Calculated properties

Within r2SCAN, a Sn<sub>Ti</sub> center (site 1 of 6) in Ti<sub>6</sub>V<sub>2</sub>CN<sub>3</sub> (space group Cm) (site fraction 1/18) is found to have a cell length a of 9.738 Å, a lattice constant b of 4.020 Å, a c lattice constant of 8.528 Å, an average distance from the dopant site to its 3 nearest neighbors of 2.358 Å and a volume change per atom of 1.259 %. Within PBEsol, Po (space group R-3m) is found to have a cell length a of 4.763 Å, a c lattice constant of 5.445 Å, a volumetric mass density of 9.734 g/cm3, a mean nearest-neighbour (NN) spacing of 3.295 Å and a shortest interatomic distance of 3.295 Å. When Po (R-3m) is measured, a = 5.093, c = 4.927 Å (β (A10)) and the density is 9.5 g/cm³ (β). Within r2SCAN, a Mo<sub>V</sub> center (site 1 of 4) in V<sub>2</sub>O<sub>3</sub>F<sub>3</sub> (space group P1) (site fraction 1/12) is found to have a cell length a of 5.134 Å, a lattice constant b of 5.279 Å, a c lattice constant of 8.918 Å and a volume change per atom of -0.389 %. Within r2SCAN, a Ru<sub>Rh</sub> center (site 2 of 2) in Rh<sub>4</sub>CuAl<sub>5</sub> (space group P4/mmm) (site fraction 1/16) is found to have a cell length a of 2.966 Å, a c lattice constant of 14.95 Å, an average distance from the dopant site to its 8 nearest neighbors of 2.553 Å and a volume change per atom of -0.060 %. A Zr<sub>La</sub> center in Ba<sub>3</sub>Mg<sub>4</sub>La (space group P4/mmm) (site fraction 1/4) was studied in r2SCAN, where its cell length a equals 4.104 Å, its c lattice constant equals 17.93 Å, its average distance from the dopant site to its 8 nearest neighbors equals 3.112 Å and its volume change per atom equals -3.152 %. Within r2SCAN, a S<sub>O</sub> center (site 2 of 2) in a sheet of CoSb<sub>2</sub>O<sub>3</sub>Br<sub>2</sub> (site fraction 1/12) (remark: not the ground state) is found to have a cell length a of 5.352 Å, a lattice constant b of 8.237 Å, a vertical distance between the top and bottom atoms of 6.327 Å, an average distance from the dopant site to its 3 nearest neighbors of 2.406 Å and a relative variation of the area per atom of 3.026 %. Within r2SCAN, a Sb<sub>Fe</sub> center in betaII-lithium iron orthosilicate (site fraction 1/4) is found to have a cell length a of 6.489 Å, a lattice constant b of 5.275 Å, a c lattice constant of 4.938 Å, an average distance from the dopant site to its 4 nearest neighbors of 2.132 Å and a volume change per atom of 3.493 %. A N<sub>S</sub> center (site 1 of 3) in PdNb<sub>2</sub>S<sub>6</sub> (space group C2/m) (site fraction 1/18) was studied in r2SCAN+D3(BJ), where its cell length a equals 11.88 Å, its lattice constant b equals 3.239 Å, its c lattice constant equals 10.00 Å, its average distance from the dopant site to its 3 nearest neighbors equals 2.020 Å and its volume change per atom equals -0.702 %.